HSE06@PBE gives a (11-20) slab of ferroelectric LiNbO3 (d_slab = 10.3 Å) a calculated E_gap of 5.05 eV. As measured, LiNbO3 (R3c) has an optical gap of 3.72 eV (single crystal, undoped).
DFT-r2SCAN predicts that a (110) slab of zinc blende HgTe (d_slab = 9.2 Å) has an electron affinity (EA) of 4.17 eV. In experiments on HgTe (F-43m), the electron affinity is 5.5 eV.
DFT (LDA) predicts that a 2D sheet of GaIn5Se6 (No. 8) (layer number N = 1) has a calculated E_gap of 1.40 eV.
r2SCAN+SOC gives a C(N)^{0} center (next to 5 Hf and 1 Ti) in C2Hf3N2Ti (No. 99) (supercell size: 32 atoms, reference: pure elements) (remark: doubtful: it includes the strain energy of another functional's geometry) a formation energy E_f of 1.51 eV.
rev-vdW-DF2 gives MoSTe (R3m) a volume of 21.2 A^3/atom.
r2SCAN+D3(BJ) predicts that GeN2OSi (No. 9) has a calculated E_gap of 4.48 eV.
DFT (LDA) gives the (010) surface of ZrTiSi2 (P21/m) (3.7 Å film) a surface formation energy of 2.20 J/m^2.
MACE-MPA-0 (machine-learned potential) gives GeHfO8Sn2 (No. 71) a formation enthalpy of -2.23 eV/atom.
DFT-PBE gives a (100) slab of PbPdSr4 (No. 31) (d_slab = 8.0 Å) a mean NN distance of 3.083 angstrom, a geometric slab thickness excluding atomic radii of 6.012 angstrom and a shortest interatomic contact of 2.837 angstrom.
DFT-PBE gives a (11-20) slab of GeMgN2 (No. 156) (d_slab = 9.7 Å) a mean NN distance of 1.870 angstrom, a geometric slab thickness excluding atomic radii of 8.598 angstrom and a shortest interatomic contact of 1.741 angstrom.
DFT-PBE predicts that a Ge(B) center in calcite BLuO3 (No. 167) (1 of 6 replaced) has a unit cell dimension a of 4.992 angstrom, a unit cell dimension c of 16.19 angstrom, a ⟨dNN⟩ (dopant site, 3-fold coordination) of 1.805 angstrom and a lattice volume change on a per-atom basis of 2.835 %.
rev-vdW-DF2 gives a 2D sheet of O2PtZn (No. 129) (3-layer) (remark: doubtful: the result may have an error that comes from the set-up or the analysis) a conduction-band effective mass of 0.17 mₑ.
DFT-PBE gives a Pd(Ag) center in AgAl (No. 187) (8.33% Pd doping) a density of states within about 0.4 eV of the Fermi energy of 0.257 states/eV per atom.
LAK predicts that a Hf(Zr) center in CSZr2 MAX phase (25% Hf doping) has a density of states within about 0.4 eV of the Fermi energy of 0.232 states/eV per atom.
DFT-PBE gives HfZrPbSiO8 (I-4m2) (remark: doubtful: it includes the strain energy of another functional's geometry) a mixing energy relative to Zr2PbSiO8 and Hf2PbSiO8 in the I-4m2 structure of -2.711 meV per atom.
rSCAN predicts that a (11-20) slab of AlAsGaSb (No. 160) (d_slab = 10.5 Å) has an electron affinity (EA) of 4.34 eV.
MACE-MPA-0 (machine-learned potential) gives the (0001) surface of GaAlO3 (R-3) (13.4 Å film) a surface formation energy of 1.01 J/m^2.
PBE0 predicts that MoO9W2 (No. 65) has a calculated E_gap of 1.98 eV.
DFT-PBEsol predicts that a neutral Hf vacancy in a sheet of HfZrSnSe6 (36-atom cell) (remark: doubtful: the moment doesn't fit the electron count, so bands are partly filled on this k-mesh) has a total spin moment ms of the cell of 1.5 Bohr magnetons and a max. atomic spin moment ms of 0.144 Bohr magnetons.
DFT-PBE gives a (10-10) slab of N2TiZr (No. 166) (d_slab = 4.5 Å) a mean NN distance of 2.004 angstrom, a geometric slab thickness excluding atomic radii of 3.425 angstrom and a shortest interatomic contact of 1.901 angstrom.
DFT-r2SCAN gives a H(i)^{0} center in AlGaSb2 (No. 12) (supercell of 32 atoms) a max. displacement of host atoms of 0.247 angstrom.
DFT-PBEsol gives a V(Rb)^{0} center (site 1 of 2) in AgF8FeRb4 (No. 12) (supercell of 28 atoms) (remark: not the ground state; doubtful: the moment doesn't fit the electron count, so bands are partly filled on this k-mesh) a calculated energy gap between occupied and unoccupied states of 0.000 eV.
DFT-r2SCAN gives the (111) surface of antifluorite Li2Se (Fm-3m) (6.9 Å film) a calculated minimum direct band gap of 3.797 eV.
DFT-PBE predicts that a (001) slab of HfSe4Sn (No. 88) (d_slab = 13.7 Å) has a density of states within about 0.2 eV of the Fermi energy of 0.377 states/eV per atom.